First-principles data

When Ta-site Zr in TaFe4Zn in F-43m, No. 216 (1 in 4) is calculated with hybrid DFT (HSE06) (remark: doubtful), the energy of substitution is -0.6 eV.

When MnAsSeS3 in P-1, No. 2 is calculated with hybrid DFT (HSE06), the computed energy gap is 0.0 eV.

We ran DFT-PBEsol on calcium-intercalated graphite (CaC6) and found that its density of states N(E) averaged over approximately EF ± 0.4 eV is 0.198 states/eV per atom.

We ran DFT (r2SCAN) on Zn4HfSnO8 in P2/m, No. 10 and found that its computed largest energy gap near the Fermi level is 2.262 eV and its computed HOMO-LUMO gap is 2.262 eV.

We ran HSE12s on the (110) surface of Ti3IrO in Cmcm (11.4 Å film) and found that its density of states N(E) averaged over approximately EF ± 0.4 eV is 0.499 states/eV per atom.

When a neutral N interstitial in Ru2PtAl3 in Cmmm (24-atom cell) is calculated with DFT (r2SCAN), the maximum change in position of a host atom is 0.290 angstrom.

We ran BEEF-vdW on a (10-10)-oriented slab of CoAuSn4 (about 8 Å thick ({211} on the underlying cubic axes), with Sb for the outermost Sn) (remark: doubtful: a label or description may not fit the structure that was computed) and found that its density of states N(E) averaged over approximately EF ± 0.2 eV is 0.560 states/eV per atom.

When the (010) surface of AgTl2CrCl6 in C2/m (10.3 Å film) is calculated with hybrid DFT (HSE06), the highest spin moment of any atom is 2.832 μ_B.

We ran PET-OMAD-S (machine-learned potential) on Sn-site Zr in L12 Ni3Sn in Pm-3m, No. 221 (1 in 8) and found that its energy of substitution is -0.9 eV.

When Zr2Ir2CoNiAl2 in P-4m2 is calculated with DFT (r2SCAN), the density of states N(E) averaged over approximately EF ± 0.4 eV is 0.454 states/eV per atom, the spin polarization around the Fermi energy is 31.88 % and the highest spin moment of any atom is 1.480 μ_B.

We ran HLE17 on the (110) surface of B2 KF (11.2 Å film) and found that its ionization potential is 7.1 eV. In experiments on KF (Fm-3m), the ionisation energy is 10.44 eV (photoelectric threshold).

When a neutral H interstitial in Nb6Mo5Mn in Immm (24-atom cell, from the pure elements) is calculated with BEEF-vdW (remark: doubtful: it includes the strain energy of another functional's geometry), the energy of formation is 0.1 eV.

When P-site C (site 1 of 2) in In2NP in P3m1, No. 156 (1 in 8) is calculated with DFT-PBEsol (remark: doubtful), the energy of substitution is 2.3 eV.

When AlNbCN in P3m1, No. 156 is calculated with DFT (r2SCAN), the density of states N(E) averaged over approximately EF ± 0.4 eV is 0.459 states/eV per atom.

When Ta-site Nb (site 5 of 5) in Ta5WTiC7 in R3m, No. 160 (20% Nb) is calculated with vdW-DF-cx, the density of states N(E) averaged over approximately EF ± 0.4 eV is 0.340 states/eV per atom.

We ran DFT-PBEsol on SrSnZnSb2 in Cmc21, No. 36 and found that its enthalpy of formation is -0.4 eV/atom.